First-principles data

At the r²SCAN level, a Zn atom (bonded to 4 O; 3.51 Å from the defect) at interstitial H (charge -1; as H on metal; nearest metals Zn at 1.8 Å, In at 1.9 Å, Zn at 2.5 Å, In at 3.4 Å and Zn at 3.5 Å) in amorphous InGaZnO4 (cooled at 3 K/ps) (remark: such values missed their lab check; a learned potential made the glass; usually not the lowest form at this charge; includes a lasting rearrangement of the glass) shows a zinc-67 quadrupolar coupling C_Q of -11.9 MHz and a η (EFG) of 0.46.